Simulation summary

DD-PBE0 on HSE06 geometries gives the Mn-B pair (Mn_i–B_Si) in c-silicon (charge +1, spin 5/2, about C3v symmetry, nucleus: Si with 1 B at 2.09 Å and 3 Si at 2.39 Å, 4.3 Å from the atom with the most spin) a net spin on the atom (in its Voronoi cell) of 0.018 electrons.